Simulation summary

Crystal	Space group	Case	Theory	Remark	Lowest stable charge [e]
2H-MoSe2	P63/mmc	Sc on Mo's site	DD-RSH-CAM	a charge may not be stable; this method missed its lab check	-3
Si2CN4	Aea2	In on C's site	r²SCAN with HSE06 band edges	the carriers may be the host's own; a charge may not be stable; a further charge may be stable; this method missed its lab check	-3
rhombohedral BaTiO3	R3m	Ca on Ba's site	hybrid DFT (HSE06)	a further charge may be stable	0.00
rhombohedral bismuth selenide	-	Pt interstitial	DD-RSH-CAM	a lower state may be missing; a further charge may be stable; this method missed its lab check	0.00
cadmium telluride (CdTe)	-	substitutional Ta on the Cd site	DD-RSH-CAM	-	0.00